a-Si3N4 surface bearing 4.3 NH2 groups and 4.3 NH groups per nm², MoO2Cl2 adsorbed on a full inhibitor layer of dichlorodimethylsilane (bound by SiMe2Cl2 + H* → SiC2H6Cl* + HCl; 2.6 per nm²), 1.16 nm² slab cell, gas phase at 10 Pa by transition-state theory on r²SCAN+rVV10 (remark: not checked against measurements; one patch of a glass that a learned potential made; the slab has a lower form; with estimated vibrations) → log10 of the equilibrium fractional coverage by the intact molecule, ignoring reactions (400 °C) -8.6
RhH(CO)2* → Rh(CO)2* + H* on Rh(111) by harmonic transition-state theory on optB88-vdW//rev-vdW-DF2 (remark: the same calculation in rev-vdW-DF2 missed its lab check on barriers) → log10 of the forward rate constant in s⁻¹ (200 °C) 11.7, log10 of the forward rate constant in s⁻¹ (300 °C) 12.1, log10 of the forward rate constant in s⁻¹ (400 °C) 12.3, log10 of the backward rate constant in s⁻¹ (300 °C, per site at unit coverages) 11.0
amorphous In-Ga-Zn oxide (In:Ga:Zn = 10:1:1), O atom (bonded to 3 In at 2.05 to 2.21 Å), defect-free, quenched sample 3 by LAK on r²SCAN geometries (remark: such values missed their lab check; a learned potential made the glass) → quadrupole coupling C_Q of ¹⁷O 5.29 MHz
P42/nmc-phase HfO2 whose cation sites are 3.12% Be and whose O sites are 1.56% vacant, the vacancies compensating the dopant, lattice-matched to the polar phase's (111) plane under +2% biaxial strain, own minimum-energy orientation, cation disorder from a single Hf31BeO63 SQS by PBEsol (remark: not checked against measurements; the tetragonal cell is distorted, and is tetragonal only on average) → mean optical permittivity 5.03
GaAs (F-43m), Be on Ga's site at the Ga core of the 90° Shockley partial, Burgers vector 1/6⟨112⟩, line along ⟨110⟩, glide plane (111), core structure: glide set, with the double-period reconstruction, one defect per 16.0 Å of line by r2SCAN → distance from Be to its nearest atom (in the bulk, charge -1) 2.29 Å, Löwdin charge of Be (in the bulk, charge -1) 1.36 e
gaseous LaCl2(NEtMe)⁺, doublet, cation of: dichloro(ethylmethylamido)lanthanum by ωB97X-D3(BJ) → La-Cl distance (center to ligand) 2.538 Å, La-N distance 2.516 Å, Cl-La-Cl angle 114 degrees, smallest Cl-La-N angle 92 degrees, largest Cl-La-N angle 93 degrees
Cu2O(100) with 5.6×10¹⁴ cm⁻² bridging OH (copper native oxide model), bis(acetylacetonato)dicarbonylruthenium adsorbed, cell footprint 1.43 nm² by optB88-vdW//r²SCAN+rVV10 (remark: not checked against measurements) → molecular adsorption energy (negative if bound) -1.15 eV
the bcc Mo(110) / 7 atomic planes of Ta-terminated rock-salt TaN(111) / fcc Cu(111) junction, listed from the bottom up, matched at 10:9:12 surface cells, strained by up to 3.8%, each crystal's close-packed rows turned from the last one's by 0° then 29° by r2SCAN (remark: an idealized interface; a lower structure may exist) → interlayer spacing (between the lower Mo and the TaN) 2.34 Å, shortest Mo-N distance (between the lower Mo and the TaN) 3.67 Å, shortest Mo-Ta distance (between the lower Mo and the TaN) 2.72 Å
an isolated pair of neutral S and Xe atoms, lowest electronic state found, head-on collision, by centre-of-mass energy by scalar-relativistic LDA (remark: not checked against measurements) → distance of closest approach (at 1 eV) 2.014 Å, distance of closest approach (at 3 eV) 1.871 Å, distance of closest approach (at 10 eV) 1.657 Å, distance of closest approach (at 30 eV) 1.422 Å, distance of closest approach (at 100 eV) 1.127 Å, distance of closest approach (at 300 eV) 0.839 Å
In-Ga-O in the amorphous phase (In:Ga at. ratio 1:1), O atom (bonded to 2 In and 1 Ga; 3.02 Å from the defect) at an O vacancy (charge +2; the missing O was bonded to 1 In and 2 Ga; nearest metals Ga at 1.7 Å, Ga at 1.8 Å, In at 2.1 Å, Ga at 3.0 Å and Ga at 3.2 Å) by LAK on r²SCAN geometries (remark: such values missed their lab check; a learned potential made the glass) → quadrupole coupling C_Q of ¹⁷O 5.73 MHz
diamond cubic silicon, C–Zn complex (C_i–Zn_Si), charge -1, spin 1/2, about C2v symmetry, nucleus: Zn with 1 C at 1.94 Å and 2 Si at 2.29 Å, part of the defect, 1.94 Å from the atom with the most spin by r²SCAN on HSE06 geometries (remark: a lower, rearranged state exists) → quadrupole coupling eQVzz/h of ⁶⁷Zn 70.5 MHz, net spin on the atom (in its Voronoi cell) 0.007 electrons
prereaction complex for Si(OCH3)3(CH2CH2CH3)(g) + Si(O)(OSiH3)3(g) → Si(OCH2)(OCH3)2(CH2CH2CH3)(g) + Si(OH)(OSiH3)3(g), doublet; second reactant: a molecular model of a non-bridging oxygen, which is an Si-O radical; surface modeled: silica by ωB97X-D3(BJ) → C-H distance (bond that the reaction breaks) 1.10 Å, C-H Mayer bond order (bond that the reaction breaks) 0.95, O-H distance (bond that the reaction forms) 2.45 Å, O-H Mayer bond order (bond that the reaction forms) 0.00